Simulation summary

1. Mo(110) with 3.6 F/nm² on the terrace, etch step *MoOF3 + *F → MoOF4(g) (the Mo is an adatom, and takes F from the terrace), 1.12 nm² cell: r²SCAN+rVV10 (remark: other bonds change too) ZPVE correction to the reaction energy to the isolated products 0.03 eV
2. otherwise clean 1 ML Ge/Si(001)-(2×1), reaction SiH2CH3* → SiH(CH3)* + H* (decomposition of an adsorbed fragment; the group's H moves to a surface Ge atom that is three or more bonds from its site, and its Si atom bonds to a surface Ge atom that is two bonds from its site) at the two atoms of one dimer (Ge-SiH2CH3 and Ge-H), 2.36 nm² cell: r²SCAN+rVV10 (remark: a state with two lone dangling bonds may have a lower, spin-polarized form) ZPE correction to the reaction energy -0.01 eV
3. Si(110) with a single fluorine atom chemisorbed on each first-layer silicon atom, etch step (*Si)SiF3 + HF(g) → *SiH + SiF4(g) (HF breaking the last Si-Si back bond; once the site has reacted with 2 F2), 1.25 nm² cell: r²SCAN+rVV10 (remark: may include the relief of strain in an etched pit) zero-point correction ΔE_ZPE to the energy of reaction from isolated reactants to isolated products 0.01 eV
4. bare AlN(10-10), reaction MoO2Cl2 → MoO2Cl* + Cl* (dissociative adsorption), 0.93 nm² cell: r²SCAN+rVV10 ZPE(product) − ZPE(separated reactants) 0.03 eV